Formula & System & Functional & Remark & Surface-normal component of the infrared intensity per cell [km/mol] \\
\hline
hydroxylated α-cristobalite SiO$_2$(101) (single silanols, 4.9 OH/nm²) & band of the bend of OH bonded to Hf (mixed with the bend of OH bonded to Hf and Si; one mode per cell) at the reacting site after the step Hf-O-H* + Hf(NMe2)4 → Hf-O-Hf(NMe2)3* + HNMe2 (earlier: HfCl4 binds at O-H and loses Cl as HCl, then H2O replaces the grafted group's Cl with OH, releasing HCl (three times)), A$_{cell}$ = 1.6 nm² & rev-vdW-DF2 & not checked against measurements; the product may have lower forms; less sure, as it couples to atoms that were held & 13 \\